DFT results

crystal & system & functional & remark & result \\
\hline
InGaZnO$_4$ in the amorphous state & O atom (bonded to 1 In and 3 Zn; 2.83 Å from the defect) at an O vacancy holding one H (charge +1; as H on metal; the missing O was bonded to 3 In; nearest metals In at 2.0 Å, In at 2.1 Å, In at 2.3 Å, Zn at 3.1 Å and In at 3.1 Å) & LAK on r²SCAN geometries & such values missed their lab check; a learned potential made the glass & ¹⁷O NMR quadrupolar coupling parameter C_Q -1.19 MHz \\
amorphous oxide with a metal composition of In:Ga:Zn = 1:2:1 & O atom (bonded to 2 In and 1 Ga at 1.89 to 2.18 Å), sample 2, generated by quenching, no defect introduced & DFT (r2SCAN) & such values missed their lab check; a learned potential made the glass & ¹⁷O NMR quadrupolar coupling parameter C_Q 6.13 MHz; quadrupole asymmetry parameter η 0.69 \\